Simulation summary

elementary step CHCCH* + * → CHC* + CH* on Ru(10-11) / RPBE//rev-vdW-DF2 (remark: not checked against measurements) / reaction energy with each species adsorbed separately: -0.72 eV
elementary step *HI → *H + *I on Mo(321) / optB88-vdW//rev-vdW-DF2 (remark: not checked against measurements) / reaction energy with each species adsorbed separately: -2.47 eV